DFT results

| Formula | Space group | System | Theory | Principal ¹³C hyperfine value (smallest in size) [MHz] | Principal ¹³C hyperfine value (middle in size) [MHz] | Principal ¹³C hyperfine value (largest in size) [MHz] | Core-polarization part of the isotropic ¹³C hyperfine coupling [MHz] |
|---|---|---|---|---|---|---|---|
| C | Fd-3m, no. 227 | substitutional W, charge -1, spin 1/2, about D2d symmetry, nucleus: C with 3 C at 1.50 Å and 1 W at 1.86 Å, 1.86 Å from the atom with the most spin, mean of 4 alike | HSE | -13.3 | -14.8 | -15.2 | 2.65 |
| 4H-SiC | P63mc, no. 186 | Mo replacing Si, 4H polytype, charge +1, spin 1/2, on the quasi-cubic site of Si, about Cs symmetry, nucleus: C with 3 Si at 1.89 to 1.91 Å and 1 Mo at 2.01 Å, 2.01 Å from the atom with the most spin | HSE | -11.5 | -15.8 | -18.8 | 1.05 |